Simulation summary

isolated neutral Li–Os atom pair, lowest electronic state found, head-on collision, by centre-of-mass energy / scalar-relativistic MP2 (remark: not checked against measurements; lacks spin-orbit coupling, which matters here) / minimum approach distance at an energy of 1 eV: 1.630 Å / minimum approach distance at an energy of 3 eV: 1.473 Å / minimum approach distance at an energy of 10 eV: 1.212 Å / minimum approach distance at an energy of 30 eV: 0.976 Å / minimum approach distance at an energy of 100 eV: 0.736 Å
an isolated pair of neutral Sb atoms, lowest electronic state found, head-on collision, by centre-of-mass energy / scalar-relativistic PBE0 (remark: not checked against measurements) / minimum approach distance at an energy of 1 eV: 2.012 Å / minimum approach distance at an energy of 3 eV: 1.933 Å / minimum approach distance at an energy of 10 eV: 1.767 Å / minimum approach distance at an energy of 30 eV: 1.540 Å / minimum approach distance at an energy of 100 eV: 1.252 Å / minimum approach distance at an energy of 300 eV: 1.001 Å
an isolated pair of neutral Br and Zr atoms, lowest electronic state found, head-on collision, by centre-of-mass energy / scalar-relativistic PBE0 (remark: not checked against measurements) / minimum approach distance at an energy of 1000 eV: 0.627 Å / minimum approach distance at an energy of 3000 eV: 0.4492 Å
isolated neutral Cl–La atom pair, lowest electronic state found, head-on collision, by centre-of-mass energy / scalar-relativistic LDA (remark: not checked against measurements) / minimum approach distance at an energy of 1000 eV: 0.587 Å / minimum approach distance at an energy of 3000 eV: 0.4012 Å
isolated neutral Rh–Re atom pair, lowest electronic state found, head-on collision, by centre-of-mass energy / scalar-relativistic CCSD(T) (remark: not checked against measurements; lacks spin-orbit coupling, which matters here; less sure, as one determinant describes the pair poorly) / minimum approach distance at an energy of 1 eV: 1.801 Å
isolated neutral V–Kr atom pair, lowest electronic state found, head-on collision, by centre-of-mass energy / scalar-relativistic r2SCAN (remark: not checked against measurements; r2SCAN's free V atom has a configuration that isn't the lowest in CCSD(T)) / minimum approach distance at an energy of 1 eV: 2.185 Å / minimum approach distance at an energy of 3 eV: 1.938 Å / minimum approach distance at an energy of 10 eV: 1.645 Å / minimum approach distance at an energy of 30 eV: 1.363 Å / minimum approach distance at an energy of 100 eV: 1.056 Å / minimum approach distance at an energy of 300 eV: 0.807 Å
isolated neutral Ga–Ru atom pair, lowest electronic state found, head-on collision, by centre-of-mass energy / scalar-relativistic r2SCAN (remark: not checked against measurements) / minimum approach distance at an energy of 1 eV: 1.784 Å / minimum approach distance at an energy of 3 eV: 1.701 Å / minimum approach distance at an energy of 10 eV: 1.542 Å / minimum approach distance at an energy of 30 eV: 1.337 Å / minimum approach distance at an energy of 100 eV: 1.077 Å / minimum approach distance at an energy of 300 eV: 0.840 Å
isolated neutral Cr–Au atom pair, lowest electronic state found, head-on collision, by centre-of-mass energy / scalar-relativistic PBE0 (remark: not checked against measurements) / minimum approach distance at an energy of 1000 eV: 0.647 Å / minimum approach distance at an energy of 3000 eV: 0.4656 Å
isolated neutral As–Br atom pair, lowest electronic state found, head-on collision, by centre-of-mass energy / scalar-relativistic MP2 (remark: not checked against measurements) / minimum approach distance at an energy of 1 eV: 1.797 Å / minimum approach distance at an energy of 3 eV: 1.718 Å / minimum approach distance at an energy of 10 eV: 1.558 Å / minimum approach distance at an energy of 30 eV: 1.346 Å / minimum approach distance at an energy of 100 eV: 1.069 Å / minimum approach distance at an energy of 300 eV: 0.824 Å
isolated neutral Na–Tl atom pair, lowest electronic state found, head-on collision, by centre-of-mass energy / scalar-relativistic r2SCAN (remark: not checked against measurements; lacks spin-orbit coupling, which matters here) / minimum approach distance at an energy of 1 eV: 2.180 Å / minimum approach distance at an energy of 3 eV: 1.941 Å / minimum approach distance at an energy of 10 eV: 1.613 Å / minimum approach distance at an energy of 30 eV: 1.324 Å / minimum approach distance at an energy of 100 eV: 1.038 Å
an isolated pair of neutral F and S atoms, lowest electronic state found, head-on collision, by centre-of-mass energy / scalar-relativistic MP2 (remark: not checked against measurements) / minimum approach distance at an energy of 1 eV: 1.225 Å / minimum approach distance at an energy of 3 eV: 1.178 Å / minimum approach distance at an energy of 10 eV: 1.075 Å / minimum approach distance at an energy of 30 eV: 0.933 Å / minimum approach distance at an energy of 100 eV: 0.746 Å / minimum approach distance at an energy of 300 eV: 0.554 Å
isolated neutral Ar–Se atom pair, lowest electronic state found, head-on collision, by centre-of-mass energy / scalar-relativistic CCSD(T) (remark: not checked against measurements) / minimum approach distance at an energy of 1000 eV: 0.528 Å
isolated neutral He–B atom pair, lowest electronic state found, head-on collision, by centre-of-mass energy / scalar-relativistic LDA (remark: not checked against measurements) / minimum approach distance at an energy of 1000 eV: 0.0921 Å
isolated neutral H–W atom pair, lowest electronic state found, head-on collision, by centre-of-mass energy / scalar-relativistic ωB97M-V (remark: not checked against measurements; lacks spin-orbit coupling, which matters here) / minimum approach distance at an energy of 1 eV: 1.197 Å / minimum approach distance at an energy of 3 eV: 1.121 Å / minimum approach distance at an energy of 10 eV: 0.960 Å / minimum approach distance at an energy of 30 eV: 0.763 Å / minimum approach distance at an energy of 100 eV: 0.544 Å
isolated neutral Li–Cl atom pair, lowest electronic state found, head-on collision, by centre-of-mass energy / scalar-relativistic PBE0 (remark: not checked against measurements) / minimum approach distance at an energy of 1 eV: 1.348 Å / minimum approach distance at an energy of 3 eV: 1.284 Å / minimum approach distance at an energy of 10 eV: 1.132 Å / minimum approach distance at an energy of 30 eV: 0.893 Å / minimum approach distance at an energy of 100 eV: 0.594 Å / minimum approach distance at an energy of 300 eV: 0.4033 Å
isolated neutral Xe–Ba atom pair, lowest electronic state found, head-on collision, by centre-of-mass energy / scalar-relativistic ωB97M-V (remark: not checked against measurements) / minimum approach distance at an energy of 1000 eV: 0.756 Å / minimum approach distance at an energy of 3000 eV: 0.539 Å
isolated neutral Y–Lu atom pair, lowest electronic state found, head-on collision, by centre-of-mass energy / scalar-relativistic PBE0 (remark: not checked against measurements) / minimum approach distance at an energy of 1 eV: 2.163 Å / minimum approach distance at an energy of 3 eV: 1.977 Å / minimum approach distance at an energy of 10 eV: 1.727 Å / minimum approach distance at an energy of 30 eV: 1.463 Å / minimum approach distance at an energy of 100 eV: 1.176 Å / minimum approach distance at an energy of 300 eV: 0.931 Å
isolated neutral P–S atom pair, lowest electronic state found, head-on collision, by centre-of-mass energy / scalar-relativistic r2SCAN (remark: not checked against measurements) / minimum approach distance at an energy of 1000 eV: 0.4232 Å / minimum approach distance at an energy of 3000 eV: 0.2573 Å
an isolated pair of neutral Kr and Te atoms, lowest electronic state found, head-on collision, by centre-of-mass energy / scalar-relativistic ωB97M-V (remark: not checked against measurements) / minimum approach distance at an energy of 1000 eV: 0.689 Å / minimum approach distance at an energy of 3000 eV: 0.4832 Å
isolated neutral K–Ba atom pair, lowest electronic state found, head-on collision, by centre-of-mass energy / scalar-relativistic ωB97M-V (remark: not checked against measurements) / minimum approach distance at an energy of 1 eV: 2.988 Å / minimum approach distance at an energy of 3 eV: 2.392 Å / minimum approach distance at an energy of 10 eV: 1.937 Å / minimum approach distance at an energy of 30 eV: 1.559 Å / minimum approach distance at an energy of 100 eV: 1.183 Å / minimum approach distance at an energy of 300 eV: 0.878 Å
isolated neutral Si–Br atom pair, lowest electronic state found, head-on collision, by centre-of-mass energy / scalar-relativistic Hartree-Fock (remark: not checked against measurements) / minimum approach distance at an energy of 1000 eV: 0.502 Å / minimum approach distance at an energy of 3000 eV: 0.3285 Å
isolated neutral V–Se atom pair, lowest electronic state found, head-on collision, by centre-of-mass energy / scalar-relativistic PBE0 (remark: not checked against measurements) / minimum approach distance at an energy of 1000 eV: 0.543 Å / minimum approach distance at an energy of 3000 eV: 0.3809 Å
isolated neutral Rb–W atom pair, lowest electronic state found, head-on collision, by centre-of-mass energy / scalar-relativistic PBE0 (remark: not checked against measurements) / minimum approach distance at an energy of 300 eV: 0.938 Å / minimum approach distance at an energy of 1000 eV: 0.691 Å / minimum approach distance at an energy of 3000 eV: 0.510 Å
an isolated pair of neutral Ca and Cu atoms, lowest electronic state found, head-on collision, by centre-of-mass energy / scalar-relativistic MP2 (remark: not checked against measurements) / minimum approach distance at an energy of 1 eV: 1.890 Å / minimum approach distance at an energy of 3 eV: 1.708 Å / minimum approach distance at an energy of 10 eV: 1.438 Å / minimum approach distance at an energy of 30 eV: 1.195 Å / minimum approach distance at an energy of 100 eV: 0.932 Å / minimum approach distance at an energy of 300 eV: 0.708 Å
isolated neutral N–Os atom pair, lowest electronic state found, head-on collision, by centre-of-mass energy / scalar-relativistic r2SCAN (remark: not checked against measurements; lacks spin-orbit coupling, which matters here) / minimum approach distance at an energy of 1 eV: 1.283 Å / minimum approach distance at an energy of 3 eV: 1.250 Å / minimum approach distance at an energy of 10 eV: 1.168 Å / minimum approach distance at an energy of 30 eV: 1.036 Å / minimum approach distance at an energy of 100 eV: 0.847 Å
an isolated pair of neutral F and V atoms, lowest electronic state found, head-on collision, by centre-of-mass energy / scalar-relativistic MP2 (remark: not checked against measurements; less sure, as one determinant describes the pair poorly) / minimum approach distance at an energy of 3000 eV: 0.2366 Å
isolated neutral Sr–Re atom pair, lowest electronic state found, head-on collision, by centre-of-mass energy / scalar-relativistic MP2 (remark: not checked against measurements; lacks spin-orbit coupling, which matters here) / minimum approach distance at an energy of 1 eV: 2.503 Å / minimum approach distance at an energy of 3 eV: 1.938 Å / minimum approach distance at an energy of 30 eV: 1.441 Å / minimum approach distance at an energy of 100 eV: 1.177 Å
isolated neutral Ar–Nb atom pair, lowest electronic state found, head-on collision, by centre-of-mass energy / scalar-relativistic MP2 (remark: not checked against measurements) / minimum approach distance at an energy of 1000 eV: 0.554 Å / minimum approach distance at an energy of 3000 eV: 0.3787 Å
an isolated pair of neutral Cr and Sr atoms, lowest electronic state found, head-on collision, by centre-of-mass energy / scalar-relativistic Hartree-Fock (remark: not checked against measurements) / minimum approach distance at an energy of 1 eV: 2.691 Å / minimum approach distance at an energy of 3 eV: 2.199 Å / minimum approach distance at an energy of 10 eV: 1.726 Å / minimum approach distance at an energy of 30 eV: 1.378 Å / minimum approach distance at an energy of 100 eV: 1.057 Å / minimum approach distance at an energy of 300 eV: 0.812 Å
isolated neutral Sn–La atom pair, lowest electronic state found, head-on collision, by centre-of-mass energy / scalar-relativistic CCSD(T) (remark: not checked against measurements; less sure, as one determinant describes the pair poorly) / minimum approach distance at an energy of 3 eV: 2.109 Å / minimum approach distance at an energy of 10 eV: 1.888 Å / minimum approach distance at an energy of 30 eV: 1.623 Å
isolated neutral As–W atom pair, lowest electronic state found, head-on collision, by centre-of-mass energy / scalar-relativistic r2SCAN (remark: not checked against measurements; lacks spin-orbit coupling, which matters here) / minimum approach distance at an energy of 1 eV: 1.790 Å / minimum approach distance at an energy of 3 eV: 1.728 Å / minimum approach distance at an energy of 10 eV: 1.594 Å / minimum approach distance at an energy of 30 eV: 1.402 Å / minimum approach distance at an energy of 100 eV: 1.138 Å
an isolated pair of neutral Ga and Se atoms, lowest electronic state found, head-on collision, by centre-of-mass energy / scalar-relativistic Hartree-Fock (remark: not checked against measurements) / minimum approach distance at an energy of 1000 eV: 0.588 Å / minimum approach distance at an energy of 3000 eV: 0.4095 Å